[HSE06 on r2SCAN geometries] InGaZnO4 (amorphous), O atom (bonded to 2 In and 1 Ga; 3.54 Å from the defect) at an O vacancy (charge 0; the missing O was bonded to 3 In and 1 Zn; nearest metals In at 1.7 Å, Zn at 1.7 Å, In at 2.3 Å, In at 2.6 Å and Ga at 3.6 Å) (remark: such values missed their lab check; a learned potential made the glass): ¹⁷O NMR quadrupolar coupling parameter C_Q = 6.26 MHz